Formula; Space group; Theory; Result
K2LiScBr6; I4/m; HSE06; "a 7.400 Å; unit-cell parameter c 11.02 Å; ρ 3.355 g/cm³; mean NN distance 2.811 Å; d_min(Br–first shell) 2.649 Å; longest Br bond length in the first coordination shell 2.853 Å"
ScIrRu2; P4/mmm; HSE06; "electronic density of states near the Fermi level (within about 0.2 eV) 0.747 states/eV per atom; Fermi velocity averaged over the Fermi surface 5.517 10⁵ m/s"